Compound & Space group & System & Method & Remark & Result \\
\hline
wurtzite AlN with Ca on 16.7% of the cation sites and Zr on 16.7% of the cation sites & - & (0001) film at -3% biaxial strain, one quasi-random Al32Ca8Zr8N48 cell & r2SCAN meta-GGA & not checked against measurements & lattice parameter a 3.210 Å; lattice constant c 5.312 Å \\
amorphous Si$_3$N$_4$, surface groups: 4.3 NH$_2$/nm² + 4.3 NH/nm² & - & reaction Mo(cht)(CO)3 → Mo(cht)(CO)2* + CO (Mo(cht)(CO)3 = tricarbonyl(cycloheptatriene)molybdenum) at a full inhibitor layer of butanal (bound by butanal → C4H8O*; 0.9 per nm²), 1.16 nm² of surface per supercell & HSE06-D3(BJ)//r2SCAN+rVV10 & not checked against measurements; an unconfirmed saddle; its edge-sharing tetrahedra may be unusually reactive; one patch of a glass that a learned potential made; the slab has a lower form & apparent activation energy relative to the separated reactants 0.46 eV; activation barrier relative to the adsorbed state 1.47 eV; change in transition-state energy on inhibition, inhibited minus uninhibited, most favourable site on each surface -0.03 eV \\
pristine (110) facet of Ta & - & ordered monolayer of the carboxylic acid C5H10O2 (R-COOH → RCOO* + ½ H2, R = butyl) & optB88-vdW on rev-vdW-DF2 geometries & not checked against measurements; a small difference, which magnifies errors; at one density or more, a carboxylate has bent over, and binds through its carbon too & reaction energy ΔE$_r$ per molecule inserted into the monolayer (from 3.72 to 4.35 molecules/nm², negative if downhill) -6.0 eV; reaction energy ΔE$_r$ per molecule inserted into the monolayer (from 4.35 to 5.21 molecules/nm², negative if downhill) -0.8 eV \\
gas-phase dissociative ionization e⁻ + nBu → CH3CH2CH2CH + H⁺ + 2 e⁻ & - & parent molecule: butyl radical & r2SCAN-D4//ωB97X-D3(BJ) & not checked against measurements; a ground state's spin is unsure & 0 K thermochemical threshold energy 18.06 eV \\
2H-AlN & - & native N interstitial, charge 0, spin 1/2, about Cs symmetry, nucleus: Al with 4 N at 1.84 to 1.88 Å, 2.56 Å from the atom with the most spin, mean of 2 alike & r2SCAN on HSE06 geometries & - & ²⁷Al nuclear quadrupole coupling constant (NQCC) 8.04 MHz; site spin magnetisation (Voronoi-cell integration) 0.022 electrons \\
gas-phase dissociation InMe2(NCO)⁺ → InMe(NCO) + CH3⁺ & - & - & ωB97M-V//ωB97X-D3(BJ) & not checked against measurements & dissociation energy at 0 K 3.45 eV \\
CaF2 & Fm-3m & In on Ca's site & DD-RSH-CAM & - & shortest In–F bond length, q = -4 2.59 Å; distance of the In atom from the lattice site, charge -4 0.78 Å; shortest In–F bond length, q = -5 2.61 Å; distance of the In atom from the lattice site, charge -5 0.65 Å \\
amorphous In-Ga-Zn oxide (In:Ga:Zn = 1:1:2) & - & O atom (bonded to 1 In and 3 Zn at 2.01 to 2.11 Å), defect-free, quenched sample 4 & LAK on r2SCAN geometries & such values missed their lab check; a learned potential made the glass & ¹⁷O C_Q -3.14 MHz \\
dipolar dissociation (DD) channel e⁻ + CoHF$_2$ → H⁻ + [CoF$_2$]⁺ + e⁻ (gas phase) & - & - & r2SCAN-D4//ωB97X-D3(BJ) & not checked against measurements & 0 K thermochemical threshold energy 11.59 eV \\
H$_{12}$Si$_{108}$ model of a-Si:H with 10% H & - & reaction Si-Si + H2O → Si-OH + H-Si of one molecule with one Si-Si bond, at one 2.45 Å bond picked for a low transition state, with the attacked Si bonded to 1 H and 3 Si, and the leaving Si to 4 Si at angles of 109°, 119° and 122° to the bond, with the molecule beside it, before it reacts & r2SCAN+rVV10 & a learned potential made the glass & Bader atomic charge Q of the attacked silicon centre 0.44 e; AIM charge on the departing silicon atom 0.06 e; Bader charge on the O atom of the molecule -1.25 e; atoms-in-molecules (AIM) net charge of the transferred hydrogen 0.60 e \\
antisite silicon on the cobalt sublattice of CoSi at 0.9 Å depth from the Co/Si-terminated (100) surface & - & optimized geometry has Si off its nominal site & RPBE on rescaled rev-vdW-DF2 geometries & the same calculation in rev-vdW-DF2 missed its lab check on pure metals & E$_{seg}$ (vs. equivalent site 4.3 Å deep, negative when this site is preferred) -1.51 eV \\
wurtzite Ga0.75Sc0.25N with B on 8.33% of the cation sites & - & stress-free, one quasi-random Ga32Sc12B4N48 cell, single domain & HSE06 hybrid DFT & not checked against measurements & piezoelectric coefficient e$_{33}$ 1.49 C m⁻²; piezoelectric coefficient e$_{31}$ -0.41 C m⁻²; piezoelectric coefficient e$_{15}$ -0.25 C m⁻²; piezoelectric modulus e$_{31}$,f of a laterally clamped film -1.03 C m⁻² \\
amorphous In-Ga-Zn oxide (In:Ga:Zn = 1:2:1) & - & H atom (neighbours Ga at 1.53 Å (which has 3 O); nearest O at 2.55 and 2.60 Å) at an O vacancy holding one H (charge -1; as H on metal; the missing O was bonded to 1 In, 2 Ga and 1 Zn; nearest metals Ga at 1.6 Å, In at 1.8 Å, Ga at 2.1 Å, Zn at 2.6 Å and Zn at 3.6 Å) & LAK on r2SCAN geometries & such values missed their lab check, which had only other elements; a learned potential made the glass; metals trap two of the electrons, and in HSE06 such forms are almost never as stable as charge +1 & electric quadrupole coupling constant C_Q of the ²H nucleus 0.085 MHz; asymmetry parameter of the nuclear quadrupole interaction 0.02 \\
N on O's site in amorphous In-Ga-Zn oxide (In:Ga:Zn = 5:1:3) & - & Fermi level at the conduction band minimum, against ½N2 and ½O2 & r2SCAN meta-GGA & a learned potential made the glass; not checked against measurements, and a related check on crystals missed & σ(E$_f$) over sites, q = +1 0.34 eV; σ(E$_f$) over sites, q = -1 0.41 eV \\
4H-SiC & P63mc & Y on Si's site, in its lowest form at each charge & HSE06 hybrid DFT & not checked against measurements & Fermi level above E$_V$ at which the stable charge state changes between 0 and -1, for a hydrostatic volume change of -1.5% 0.822 eV; Fermi level above E$_V$ at which the stable charge state changes between 0 and -1, for a hydrostatic volume change of +1.5% 0.780 eV; ε(0/-1) − E$_{VBM}$ at -2% biaxial (001) strain 0.767 eV; ε(0/-1) − E$_{VBM}$ at +2% biaxial (001) strain 0.650 eV; Fermi level above E$_V$ at which the stable charge state changes between 0 and -1, for the lowest-energy defect orientation at -1% strain under uniaxial stress along [100] 0.753 eV; Fermi level above E$_V$ at which the stable charge state changes between 0 and -1, for the lowest-energy defect orientation at +1% strain under uniaxial stress along [100] 0.762 eV \\
the gas-phase reaction Hf(CH3O)3Cp + SiH3OH → Hf(OSiH3)(CH3O)2Cp + CH3OH & - & second reactant: a molecular model of a lone silanol, in its smallest model; surface modeled: silica & r2SCAN-D4//ωB97X-D3(BJ) & not checked against measurements; the saddle lies below the separated products & enthalpy of activation at 298 K (singlet pathway, from separated reactants) -34.0 kJ/mol \\
amorphous oxide with a metal composition of In:Ga:Zn = 2:2:1 & - & Ga atom (bonded to 5 O at 1.82 to 2.10 Å), quenched structure 7, no defects & r2SCAN meta-GGA & such values missed their lab check; a learned potential made the glass & ⁷¹Ga quadrupolar coupling constant C_Q 13.4 MHz; asymmetry parameter of the nuclear quadrupole interaction 0.81 \\
Cu adatom on a free-standing 1H-TaS$_2$ monolayer with a V_S2 column vacancy (top and bottom S of the same column missing) & - & - & RPBE on rev-vdW-DF2 geometries & the same calculation in r2SCAN+rVV10 missed its lab check & E$_{bind}$ at the most favourable binding site, free-atom reference, positive when bound 2.89 eV; E$_{TS}$ − E$_{free}$ atom for penetration through the sheet -1.68 eV; ΔE at the most stable site, relative to an adatom on the defect-free sheet -0.44 eV; energy at the through-sheet saddle point with respect to an adatom on the defect-free sheet 0.77 eV \\
ionizing collision of an electron with a free ICl$_2$ molecule producing ICl + Cl⁺ + 2e & - & - & PBE0-D3(BJ)//ωB97X-D3(BJ) & not checked against measurements & 0 K thermochemical threshold energy 14.07 eV \\
gas-phase reaction HfCp2(OtBu)2 → HfCp2(OtBu) + OtBu & - & - & ωB97M(2)//PBE0-D3(BJ) & not checked against measurements & reaction enthalpy for bond cleavage at 298 K 427.8 kJ/mol \\
sublimation Ga2(C7H17N2)2Cl2H2(s) → Ga2(C7H17N2)2Cl2H2(g) (C7H17N2 has SMILES CN(C)CC(C)(C)C[NH-]) & - & P21/c phase, molecular solid, 2 formula units in each primitive cell & rev-vdW-DF2 & this method missed its lab check on differences between like compounds; this functional's sublimation energies depend on the pseudopotentials & static sublimation energy without vibrational contributions 153.0 kJ/mol; sublimation enthalpy at 298 K from the static energy with a −2RT correction 148.1 kJ/mol; rigid-molecule static sublimation energy (in-crystal molecular geometry) 156.7 kJ/mol; single-molecule energy change on optimisation in vacuo from the solid-state geometry -3.7 kJ/mol \\
a free-standing (110) film of 6 cation layers cut from tetragonal (P42/nmc) ZrO2 & - & indexed on a 3.6 × 3.6 × 5.2 Å cell, with 4 H2O taken up on each face per 26 Å² cell & PBEsol on r2SCAN+rVV10 geometries & not checked against measurements & relative energy ΔE taking the bulk m-phase (P21/c) and isolated H$_2$O at 0 K as zero -239.5 meV per cation; parent bulk phase energy with the monoclinic (P21/c) bulk set to zero 78.7 meV per cation \\
bare, unpassivated (0001) surface of the α polymorph of Al$_2$O$_3$ & - & C atom (bonded to 2 F and C, and to Al of the surface) of intact adsorbed hexafluorobutadiene, surface coverage 0.73 nm⁻² & PBEsol ΔSCF on r2SCAN+rVV10 geometries & not checked against measurements & C 1s core-electron binding energy shift (ΔCEBE) relative to C bound to 2 F and C in an isolated C$_4$F$_6$ molecule -2.94 eV \\
indium zinc oxide (amorphous, 1 In per 1 Zn) & - & O atom (bonded to 2 In and 2 Zn; 3.12 Å from the defect) at an O vacancy holding one H (charge +1; as H on metal; the missing O was bonded to 2 In and 1 Zn; nearest metals In at 2.0 Å, Zn at 2.1 Å, In at 2.2 Å, In at 3.1 Å and Zn at 3.7 Å) & LAK on r2SCAN geometries & such values missed their lab check; a learned potential made the glass & ¹⁷O C_Q 1.15 MHz \\
α-cristobalite SiO$_2$ (101) with silanol number α$_{OH}$ = 4.9 nm⁻² (single silanols) & - & O atom (in C3H7Cl3MoO; bonded to C and Mo) of the adsorbed product of the step O-MoCl4* + iPrOH → O-MoCl3(OiPr)* + HCl (earlier: MoCl5 binds at O-H and loses Cl as HCl), surface coverage 0.61 nm⁻² & HSE06 ΔSCF on r2SCAN+rVV10 geometries & its lab check passed, but had no case like this; the product may have lower forms & O 1s BE (vs. E$_{vac}$ of the adsorbate-free surface, one-point calibration to experiment) 537.84 eV; O 1s CLS relative to the substrate component -0.11 eV \\
pristine iridium (111) substrate & - & Si atom (in H3NSi3; bonded to H and N, and to 2 Ir of the surface; one of 2 alike) of reacted trisilylamine (split into H3NSi3 (on Ir) and 6 × H (on Ir)), surface coverage 0.98 nm⁻² & RPBE ΔSCF on r2SCAN+rVV10 geometries & its lab check passed, but had no case like this; other products may be lower & silicon 2p3/2 electron binding energy below the Fermi level after calibration against a single experimental peak 100.20 eV \\
a-Ga$_2$O$_3$ & - & Ga atom (bonded to 4 O; to 5 O without the defect; 3.14 Å from the defect) at an O vacancy holding two H (charge 0; as two H on metals; the missing O was bonded to 3 Ga; nearest metals Ga at 1.7 Å, Ga at 1.9 Å, Ga at 2.1 Å, Ga at 2.9 Å and Ga at 3.2 Å) & r2SCAN meta-GGA & not checked against measurements; a learned potential made the glass; with the core hole its sign may differ & initial-state contribution to the Ga 1s binding energy shift from the average over Ga atoms in the defect-free film 0.15 eV; defect-induced initial-state shift in the Ga 1s binding energy of the same atom 0.02 eV \\
amorphous oxide with a metal composition of In:Ga:Zn = 4:1:1 & - & O atom (bonded to 4 In; 3.01 Å from the defect) at interstitial H (charge +1; as a hydroxyl; nearest metals In at 2.7 Å, In at 2.8 Å, In at 2.9 Å, In at 3.0 Å and In at 3.1 Å) & r2SCAN meta-GGA & such values missed their lab check; a learned potential made the glass; includes a lasting rearrangement of the glass & ¹⁷O C_Q 1.93 MHz; asymmetry parameter of the nuclear quadrupole interaction 0.61 \\
clean (110) surface of tungsten & - & reaction Hf(NMe2)4 → C8H23HfN4* + H* (by C-H scission; Hf(NMe2)4 = tetrakis(dimethylamido)hafnium) at a full inhibitor layer of trichloro(propyl)silane (bound by Si(nPr)Cl3 → SiC3H7* + 3 Cl*; 1.3 per nm²), less one molecule per cell,, surface cell area 1.48 nm², p = 10 Pa & transition-state theory on optB88-vdW//r2SCAN+rVV10 & not checked against measurements; the inhibitors move aside, over an unknown barrier; with estimated vibrations & Arrhenius activation energy of the reaction from the adsorbed state at 250 °C 0.41 eV; log10 of the rate constant from the adsorbed state in s⁻¹ at 250 °C 9.1; lg(k$_{rev}$/s⁻¹), T = 250 °C 5.1; decadic logarithm of the reaction probability per incident molecule at 250 °C 0.0 \\
the reaction Ru(EtCp)(dmpd)* → Ru(EtCp)* + dmpd* on Ru(0001) precovered with 1.3 dmpd per nm² & - & 1.59 nm² cell, dmpd: 2,4-dimethylpentadienyl & rev-vdW-DF2 & this method missed its lab check on clean surfaces' barriers; any barrier to entering the layer is left out; only an estimate, as no saddle converged & TS energy vs. gas-phase reactant -0.09 eV \\
transition structure for gas-phase silyl-group transfer between MoOCl$_3$ and SiH$_4$ to form MoO(SiH$_3$)Cl$_2$ and HCl & - & S = 1/2 pathway & ωB97X-D3(BJ) & - & distance between the Mo and Cl atoms of the bond being broken 2.50 Å; MBO(Mo–Cl) for the breaking bond 0.59; distance between the H and Si atoms of the bond being broken 2.00 Å; MBO(H–Si) for the breaking bond 0.17; Mo···Si separation in the nascent bond 2.63 Å; forming-bond Mo-Si Mayer BO 0.78 \\
amorphous indium gallium zinc oxide (In:Ga:Zn = 1:3:6 in atomic ratio) with interstitial hydrogen & - & 154-atom cell, configuration 3 & DD-PBE0 & a learned potential made the glass; the activation energy is too high, to judge by measurements & minimax barrier for long-range diffusion starting at the lowest-energy site, charge state +1 1.32 eV \\